Pd11PtAl4 (space group Amm2)
functional: PET-OMat-S (machine-learned potential)
volume: 14.9 Å³ per atom